r²SCAN+rVV10 predicts that Br12Cl12Cs7KMn4Tl4 (C2) has a bulk modulus of 25 GPa. DFT (r2SCAN) predicts that Ge3InN3 (P-3) has a volume of 15.9 Å³/atom. DFT (r2SCAN) predicts that the (312) surface of PbSn2 (C2/m) has a work function of 3.97 eV. r²SCAN+rVV10 gives Bi2O7W (P2) a net moment of 0.00 μB/atom. r²SCAN+rVV10 predicts that Ag3Sb2Sc (Amm2) has an energy of formation of -0.35 eV/atom. DFT (r2SCAN) gives the (211) surface of MnFe5 (F-43m) a surface energy of 2.18 J/m2. r²SCAN+rVV10 gives BePtSe3 (Pnma) an energy of formation of -0.60 eV/atom. DFT (r2SCAN) predicts that the (10-11) surface of La3Ni26 (P-3m1) has a surface energy of 1.84 J/m2. DFT (r2SCAN) predicts that the (110) surface of Al3Co2Cu (P4/mmm) has a work function of 4.74 eV. r²SCAN+U gives O6SiTi3 (P-1) an energy of formation of -3.02 eV/atom. r²SCAN+rVV10 predicts that Cd3Fe2Li5Mn2Rb7Se14 (F222) has a largest atomic moment of 4.18 μB, a magnetisation of 0.00 T and a lead of parallel spins over the best other order of -230 meV per magnetic atom. r²SCAN+rVV10 gives OsSe5W (P-1) (NM calculation) a density of 8.51 g/cm³ and a cohesive energy of 4.68 eV/atom. AMSET (on r²SCAN's bands) predicts that As2Ca2CdI2Mg (P3m1) (light: 450, lifetime: 1, gap: HSE06, bands: semilocal) has a mobility of electrons in the cell of 143.8 cm²/(V s) and a mobility of holes in the cell of 42.6 cm²/(V s). r²SCAN+rVV10 gives CoNi2PZr (I-4m2) a density of 7.98 g/cm³, an energy above competing phases of 133 meV/atom, a cohesive energy of 5.51 eV/atom and a states at Fermi level of 0.54 per eV per atom. DFT (r2SCAN) gives Cr2GaC (chromium gallium carbide) (P6_3/mmc) a largest atomic moment of 1.84 μB, a magnetisation of 0.00 T, a size of the spin polarisation at Fermi level of 0.00 % and a lead of parallel spins over the best other order of -102 meV per magnetic atom. DFT (r2SCAN) gives HfNNi2 (P2_1/c) a volume of 11.3 Å³/atom. DFT (r2SCAN) gives Cu2TaAl (Cm) (no spin) a volume of 13.7 Å³/atom. DFT (r2SCAN) predicts that As2O3F4 (C2/c) has a shear modulus of 16 GPa and a Young's modulus of 38 GPa. DFT (r2SCAN) predicts that Nd2PbPd (P2_1/m) has a volume of 28.3 Å³/atom. r²SCAN+U gives CdMnO3 (Pnma) a shear modulus of 104 GPa and a Young's modulus of 265 GPa. DFT (r2SCAN) predicts that Ti3CrAl2N2 (P63/mmc) has a shear modulus of 126 GPa and a Young's modulus of 296 GPa. DFT (r2SCAN) predicts that cubic O3SrV (Pm-3m) has an energy of formation of -3.04 eV/atom. DFT (r2SCAN) gives BF3 (boron trifluoride) (P2_1/c) an energy of formation of -3.00 eV/atom. DFT (r2SCAN) predicts that Mo2O5Sr (P2/m) has a net moment of 0.00 μB/atom. DFT (r2SCAN) gives CoSiY (P6_3/mmc) a density of 5.44 g/cm³, an energy above competing phases of 140 meV/atom, a cohesive energy of 5.08 eV/atom and a states at Fermi level of 0.76 per eV per atom. r²SCAN+U gives CrRuTcO3F6 (P3c1) a largest atomic moment of 2.40 μB and a magnetisation of 0.00 T. DFT (r2SCAN) predicts that HfSi6 (Cmcm) has a volume of 19.2 Å³/atom. r²SCAN+rVV10 predicts that AuFeSe3Zn (Cm) has a net moment of 0.00 μB/atom. DFT (r2SCAN) gives Be3Mn (P4/mmm) a shear modulus of 120 GPa and a Young's modulus of 272 GPa. r²SCAN+U+rVV10 gives CoF4Sn (P2_1/c) a volume of 14.3 Å³/atom. r²SCAN+rVV10 gives ScHg2Sn (P4/mmm) a density of 10.81 g/cm³, a cohesive energy of 2.65 eV/atom and a states at Fermi level of 0.35 per eV per atom. r²SCAN+rVV10 predicts that Ni3Ga2Sb4 (P21/c) has a density of 7.93 g/cm³, an energy above competing phases of 127 meV/atom, a cohesive energy of 3.71 eV/atom and a states at Fermi level of 0.29 per eV per atom.